Q: What does r²SCAN+rVV10 give for initially bare Ir(111), after adsorbing 7.9 Cl per nm² (0.76 nm² cell) (remark: from a provisional projection)?
A: The mean ICOHP of the intact Ir–Ir back bonds before modification, for surface Ir bonded to 1 Cl of the added atoms is -1.53 eV and the final-state average ICOHP of the unbroken back bonds to Ir of surface Ir atoms having 1 added Cl neighbors is -1.46 eV.